First-principles data

Zn3STe2 in C222, no. 21 by MACE-MPA-0 (machine-learned potential) → shear modulus (Hill average) 25.28 GPa, Young's modulus (Hill average) 65.96 GPa, Poisson's ratio (Hill average) 0.305, longitudinal speed of sound in a polycrystal 3.997 km/s, transverse speed of sound in a polycrystal 2.118 km/s, elastic Debye temperature 245.2 K
La4Sc in R-3m, no. 166, at 1.5 GPa by r2SCAN+SOC → density of states within about 0.2 eV of the Fermi level 1.468 states/eV per atom
Li2MgCdN2 in R3m, no. 160, on the lattice of Li2MgZnN2 by CAM-B3LYP → theoretical band gap 5.23 eV
Y3N2 in R-3m, no. 166 by r2SCAN+D3(BJ) (remark: without LO-TO splitting) → top optical phonon 453 cm⁻¹
YCuHfS4 in Imma, no. 74 by GAM (remark: doubtful: it includes the strain energy of another functional's geometry) → energy of formation -1.11 eV per atom
K2NaLiZn2Te4 in C222, no. 21 by PET-OMat-S (machine-learned potential) → shear modulus (Hill average) 5.97 GPa, Young's modulus (Hill average) 16.11 GPa, highest zone-centre vibration of the computed cell 321.4 cm⁻¹, energy of mixing from KLiZnTe2 and KNaZnTe2 in the I-4m2 structure 0.196 meV/atom, Poisson's ratio (Hill average) 0.349, longitudinal speed of sound in a polycrystal 2.533 km/s
ordered In0.8Al0.2N in Imm2, no. 44 by HISS → theoretical band gap 1.74 eV
ScZrCu4Ga2 in P-6m2, no. 187 by r2SCAN → energy of formation -0.39 eV per atom
Mg4LaY in F-43m, no. 216, -3% biaxial strain in the (110) plane by PBEsol → theoretical band gap 0.00 eV
ordered Al0.6In0.4As in Imm2, no. 44 by WC → volume 24.8 Å³ per atom
LiHfPtIn in F-43m, no. 216 by MACE-MPA-0 (machine-learned potential) → shear modulus (Hill average) 65.48 GPa, Young's modulus (Hill average) 170.1 GPa, elastic constant C11 189.4 GPa, elastic constant C12 116.4 GPa, elastic constant C44 96.75 GPa, Poisson's ratio (Hill average) 0.299
Sc2ZnAl3 in R-3m, no. 166 by r2SCAN → lattice constant a 5.339 Å, lattice constant c 12.81 Å, density 3.723 g/cm³, mean distance to the nearest neighbour 2.784 Å
HfZr2TiO8 in I-42m, no. 121, +2% biaxial strain in the (001) plane, other dimensions held by HSEsol → theoretical smallest direct gap 5.151 eV
B2PAs in P-4m2, no. 115, -1.5% biaxial strain in the (100) plane by GFN1-xTB (tight binding) → lowest optical phonon at the zone centre (negative if imaginary) 215.9 cm⁻¹
SrNi4O8 in R-3m by MACE-MPA-0 (machine-learned potential) → lowest optical phonon at the zone centre (negative if imaginary) 79.81 cm⁻¹
LiAlSe2 in P-3m1 by SCAN+rVV10 → energy of formation -1.18 eV per atom
TiPdNiGa in F-43m, no. 216 by PBEsol → elastic constant C44 72.22 GPa, Poisson's ratio (Hill average) 0.422
Nb4Mo in P-1, no. 2 by HSE06 → volume 17.3 Å³ per atom
CSi7 in Cm, no. 8 by TASK → density of states within about 0.2 eV of the Fermi level 0.019 states/eV per atom
RbNaAg2Se2Te4 in C2 by HSE06 → hole mass (harmonic mean over directions) 0.450 m_e, highest zone-centre vibration of the computed cell 201.0 cm⁻¹
CsCo2P2 in I4/mmm, no. 139 by PET-OMat-S (machine-learned potential) → lowest optical phonon at the zone centre (negative if imaginary) 65.89 cm⁻¹
In2GaAl2Sb5 in Imm2 by PET-OMat-S (machine-learned potential) → energy of formation -0.12 eV per atom
LiIrBiAsO6 in R3 by LDA → hole mass (harmonic mean over directions) 3.863 m_e
ZrZnGa in F-43m by r2SCAN → energy of formation -0.23 eV per atom
Li in Im-3m, -1.2% uniaxial strain along [001] by PBEsol → resistivity times mean free path, ρλ (in the basal plane) 9.426 10⁻¹⁶ Ω m², resistivity times mean free path, ρλ (along c) 9.407 10⁻¹⁶ Ω m², energy relative to the unstrained cell -0.022 meV/atom, uniaxial stress, positive in tension 0.044 GPa
InBi2O4Br in P4/mmm, no. 123 by r2SCAN → lowest optical phonon at the zone centre (negative if imaginary) 34.38 cm⁻¹
HgAlSCl in P3m1, no. 156 by LDA → energy of formation -0.96 eV per atom
Cs2KRhCl6 in Fm-3m by PET-MAD-S 1.6 (machine-learned potential) → shear modulus (Hill average) 12.39 GPa, Young's modulus (Hill average) 31.08 GPa, elastic constant C11 50.94 GPa, elastic constant C12 6.12 GPa, elastic constant C44 8.15 GPa, Poisson's ratio (Hill average) 0.254
NbRu2 in I4/mmm, no. 139 by r2SCAN+SOC → density of states within about 0.2 eV of the Fermi level 0.757 states/eV per atom, mean Fermi velocity 4.493 10⁵ m/s
Hf2PdPt3Au2 in C222, no. 21 by vdW-DF2 → density of states within about 0.4 eV of the Fermi level 0.346 states/eV per atom, energy of mixing from HfPd2Au and HfPt2Au in the I4/mmm structure -8.502 meV/atom
SnPtO4 in Fdd2, no. 43 by HSE06 → theoretical band gap 2.61 eV
MgCdSeTe in I212121 by PBEsol (remark: without LO-TO splitting) → top optical phonon 269 cm⁻¹